Computed values

Boltzmann equation in r2SCAN, with Lu's mass set to 27 run on delafossite AgLuO₂, temperature: 300, grain: 50, mass of: Lu, mass: 27.0 finished: mean lattice thermal conductivity in grains of 50 nm at 300 K by the Boltzmann equation in r2SCAN, with one element's mass changed = 12.78 W/(m K)
HSE06 hybrid DFT run on CuHg2InS4 (I-42m) finished: calculated least direct gap = 0.67 eV
r2SCAN+rVV10 run on OSb₃Sr₆(2 2 1) slab (Cmc2₁) finished: surface energy = 0.5 J/m2
AMSET without the carriers' screening of phonons (r2SCAN's bands fitted to HSE06's, with spin-orbit coupling) run on As₄Cd₃Cu₂O₁₆ (P1) finished: share of polar phonons in the pure crystal's scattering of electrons at 900 K = 89 %, ratio of the best axis's peak power factor with electrons at 900 K by AMSET to the worst axis's at that doping = 80.4, peak power factor with electrons at 900 K by AMSET along the best axis = 0.6 μW/(cm K²), conductivity with 10¹⁹ electrons per cm³ at 900 K by AMSET = 0.00 S/cm, mobility with 10¹⁹ electrons per cm³ at 900 K by AMSET = 0.0 cm²/(V s)
r2SCAN+rVV10, from the optical spectrum run on Nb3Mo3AlSn (Pmm2) finished: plasma energy of the free electrons = 2.39 eV
phonons alone in r2SCAN, at 300 K run on Pd₂SrZn₃ (P6/mmm) finished: mean free path of electrons at 300 K in r2SCAN = 9.3 nm
r2SCAN meta-GGA run on Ge₂Te₃ (C2/c) finished: bulk modulus = 10 GPa
r2SCAN meta-GGA run on TlVO3 (Pbcm) finished: net moment = 0.0 μB/atom
r2SCAN meta-GGA run on Cu₂InSe₃ (Cc) finished: density = 5.77 g/cm³, energy above competing phases = -6 meV/atom, cohesive energy = 3.41 eV/atom, states at Fermi level = 0.47 per eV per atom
r2SCAN, for the best-conducting or the mean polarisation run on α-aluminum finished: energy of the lowest plasmon for the best-conducting or the mean polarisation = 16.10 eV
HSE06 hybrid DFT run on CrPSe₃ (C2/m) finished: calculated least direct gap = 0.51 eV
anisotropic Eliashberg theory in PBEsol run on Al₂Mo₃Nb₃ (R32) finished: superconducting temperature by anisotropic Eliashberg theory = 9.6 K